| Formula | Space group | System | Method | Remark | Einstein frequency along the stiffest axis (all other atoms fixed) [cm⁻¹] | Single-atom vibrational frequency along the axis of intermediate stiffness with all other atoms frozen [cm⁻¹] | Lowest vibrational wavenumber from the single-atom partial Hessian (all other atoms frozen) [cm⁻¹] |
|---|---|---|---|---|---|---|---|
| β-Si₃N₄ | - | native nitrogen interstitial (Nᵢ), charge -1, C1 symmetry, atom: the defect's N, with 1 N and 2 Si as neighbours | r²SCAN | the structure may be metastable in r2SCAN; the defect has a further local mode, which wasn't calculated | 856 | 656 | 489 |
| α-quartz SiO₂ | P3₂21 | carbon-sodium pair (C_O–Naᵢ), charge -1, C1 symmetry, atom: the defect's C, with 3 Si as neighbours | r²SCAN | - | 1045 | 966 | 396 |